Simulation summary

* MgZnSe2 (R3m), (11-20) surface, 12.4 Å film: GGA-PBE conduction band minimum below the vacuum level 3.88 eV
* FeSi-type RuSi (P213), Al substituting for Ru, 6.25% Al: GGA-PBEsol unit-cell edge length a 4.693 Å, average of the 13 shortest interatomic distances from the doping site 2.694 Å, relative variation of the volume per atom 0.177 %